First-principles data

PBEsol predicts that AuZn2 in Fm-3m (on the lattice of AuAl2) has a density of states within about 0.2 eV of the Fermi energy of 0.358 states/eV per atom and a mean Fermi velocity ⟨vF⟩ of 11.41 10⁵ m/s.
HSE06 predicts that defect chalcopyrite CdAl2Te4 ((001) plane strained biaxially by -1.5%) has a calculated band gap of 2.3 eV.